DFT results

rev-vdW-DF2 predicts that La2CBr2 [P-3m1, trigonal] has a cell volume per atom of 28.1 Å3/atom.
PBE gives LaZnSbO [P4/nmm] a cell volume per atom of 21.8 Å3/atom.
r2SCAN predicts that Nb4Co7Ga4 [I-42m] has a cell volume per atom of 13.4 Å3/atom.
r2SCAN+U+rVV10 predicts that LiWN2Cl4 [I-4] has a cell volume per atom of 20.8 Å3/atom.